Simulation summary

amorphous InGaZnO4 of low density (5.53 g/cm³), Zn atom (bonded to 4 O; 3.74 Å from the defect) at interstitial H (charge -1; as a hydroxyl; nearest metals Ga at 2.3 Å, Zn at 2.4 Å, Zn at 2.7 Å, Ga at 2.8 Å and In at 2.9 Å); r²SCAN (remark: not checked against measurements; a learned potential made the glass; metals trap two of the electrons, and in HSE06 such forms are almost never as stable as charge +1; without the cell's charged background, about 0.2 eV higher per unit of positive charge; with the core hole its sign may differ); Zn 1s binding energy shift in the initial-state approximation, relative to the Zn mean in the pristine film 0.22 eV; Zn 1s binding energy shift in the initial-state approximation, relative to the same atom without the defect 0.54 eV
hydroxylated α-cristobalite SiO2(101) (single silanols, 4.9 OH/nm²), Cl atom (in Cl4Mo; bonded to Mo; one of 2 alike) of the adsorbed product of the step O-H* + MoCl5 → O-MoCl4* + HCl, adsorbed at a surface density of 0.61 × 10¹⁴ per cm²; r2SCAN+rVV10 (remark: the product may have lower forms); r(Cl-Mo) 2.25 Å; vertical offset Δz from the highest non-H atom of the pre-adsorption surface 2.4 Å